linear response in r²SCAN gives Ti$_2$CN (R$\bar{3}$m, No. 166) an electron-phonon coupling λ of 0.46.